DFT (PBEsol) run on CoGa₆Ni₂ in P3̄m1, neutral Ni vacancy, supercell size: 36 atoms, reference: pure elements finished: E_form = 1.06 eV
HSE06 hybrid DFT run on Al₂As₄BGa in Pmm2, neutral B-on-Ga antisite defect, supercell size: 64 atoms, reference: pure elements (remark: doubtful: it includes the strain energy of another functional's geometry) finished: E_form = 1.78 eV
TM run on F₂Hg₃S₂ in I2₁3, neutral Hg vacancy, supercell size: 28 atoms, reference: pure elements (remark: doubtful: it includes the strain energy of another functional's geometry) finished: E_form = 1.68 eV
r2SCAN meta-GGA run on SnGe2Si2 in Imm2, neutral Sn vacancy (site 2 of 2), 30-atom cell, from the pure elements finished: E_form = 2.83 eV
DFT-LDA run on CsRbLi2Se2 in P4mm, neutral Se vacancy (site 1 of 2), 48-atom cell, from the pure elements (remark: doubtful: it includes the strain energy of another functional's geometry) finished: E_form = 4.30 eV
r2SCAN meta-GGA run on CaInLa₂O in P4/mmm, neutral O vacancy, supercell size: 30 atoms, reference: pure elements finished: E_form = 7.04 eV
GAM run on CuMnS₄Zr in Imma, neutral Mn-on-Zr antisite defect, supercell size: 28 atoms, reference: pure elements (remark: doubtful: it includes the strain energy of another functional's geometry) finished: E_form = 2.35 eV
PET-MAD-S 1.6 (machine-learned potential) run on F₆HHgLi₂ in C2/m, neutral Li vacancy, supercell size: 30 atoms, reference: pure elements finished: E_form = 6.48 eV
MACE-MPA-0 (machine-learned potential) run on AuBa₆PdPt₂ in R3, neutral Ba vacancy (site 2 of 2), supercell size: 30 atoms, reference: pure elements finished: E_form = 2.27 eV
HSE06 hybrid DFT run on Au₁₀SrZn₂ in P1̄, neutral Zn-on-Au antisite defect (14-fold site), supercell size: 26 atoms, reference: pure elements (remark: doubtful: it includes the strain energy of another functional's geometry) finished: E_form = -0.08 eV
r2SCAN meta-GGA run on S₃Te₄Zn₇ in Imm2, neutral S vacancy (site 2 of 2), supercell size: 28 atoms, reference: pure elements finished: E_form = 3.64 eV
PET-OMAD-S (machine-learned potential) run on Hf₂RhTi₃ in R3̄m, neutral Rh vacancy, supercell size: 24 atoms, reference: pure elements finished: E_form = 3.21 eV
r2SCAN meta-GGA run on Al₃CuLa₃Si₂ in P31m, neutral Al vacancy, supercell size: 27 atoms, reference: pure elements finished: E_form = 1.19 eV
SevenNet-0+D3(BJ) (machine-learned potential) run on Cd₄F₆O in P4₂/nmc, neutral Cd vacancy, supercell size: 44 atoms, reference: pure elements finished: E_form = 5.33 eV
r2SCAN+rVV10 run on Fe₄Ge₄Hf₂Zr in C2/m, neutral Zr-on-Hf antisite defect, supercell size: 33 atoms, reference: pure elements (remark: doubtful: it includes the strain energy of another functional's geometry) finished: E_form = -0.44 eV
PET-OMAD-S+D3(BJ) (machine-learned potential) run on ordered Cs₀.₅K₀.₅ZnAs in P3̄m1, neutral As interstitial, supercell size: 24 atoms, reference: pure elements finished: E_form = 1.35 eV